[DFT (r2SCAN)] orthorhombic GdBiCr2O6 (space group Pmc21), (100) facet (remark: may be polar): γ_surf = 1.38 J/m²
[DFT (PBEsol)] orthorhombic Fe4RuSi5 (space group Pmma): shear modulus = 125 GPa, Young's modulus E = 323 GPa
[Boltzmann equation in PET-OMat, on a structure that the potential relaxed and DFT didn't] orthorhombic CuPdO2 (space group Pmmm), temperature: 300: mean LTC at room temperature (phonon Boltzmann equation, machine-learned force field) = 35.67 W/m-K, κ_L along the highest-κ_L direction (BTE, MLIP, 300 K) = 48.00 W/m-K, smallest principal value of the MLIP-based BTE lattice thermal conductivity tensor at room temperature = 28.69 W/m-K, κ_L,max/κ_L,min at room temperature (MLIP, BTE) = 1.67, isotopically pure mean κ_L at room temperature (MLIP, BTE) = 37.79 W/m-K, average phonon linewidth as a percentage of frequency at room temperature from a BTE calculation with a machine learning potential (MLP) = 0.93 %
[DFT (PBEsol)] tetragonal ordered In0.5Ga0.5 (space group P4/mmm): volumetric mass density = 7.05 g/cm3, signed distance to the hull of all other phases (positive above) = 44 meV atom⁻¹, electronic density of states at the Fermi level N(E_F) = 0.41 per eV per atom
[linear response in r²SCAN] hexagonal TiVAl4B12 (space group P6mm): λ = 0.57
[r²SCAN with the coupling to phonons] Ca4ZnSi7 (space group Fmm2): linear specific heat coefficient γ_el (r2SCAN, incl. any SOC correction) = 19.81 mJ/(mol K²)
[hybrid DFT (HSE06)] trigonal RbErMgBr6 (space group P312) (remark: 4f levels left out): calculated direct gap E_g^dir = 5.55 eV, calculated band gap in the presence of spin-orbit coupling = 5.30 eV
[r²SCAN+rVV10, from the optical spectrum] tetragonal Ta9As (space group P4/nmm): plasma frequency of the Drude term = 6.12 eV
[Boltzmann equation in r²SCAN+U] Fe2PdF6 (space group P42/mnm), temperature: 300, grain: 50: r2SCAN+U BTE mode-averaged phonon linewidth normalized by frequency at room temperature = 2.66 %, proportion of κ_lat due to intermode phonon tunnelling at room temperature (Boltzmann transport, r²SCAN+U) = 7.76 %
[r²SCAN+U] monoclinic CrNbO4 (chromium niobate) (space group P2/c): heat of formation = -2.76 eV/atom
[hybrid DFT (HSE06)] orthorhombic NiF2 (nickel fluoride) (space group Pbcn): heat of formation = -2.47 eV/atom; vs experimental value: NiF2 (rutile, P42/mnm): formation enthalpy -652 kJ/mol
[hybrid DFT (HSE06)] orthorhombic Ge2Si (space group Cmcm): calculated E_gap = 0.68 eV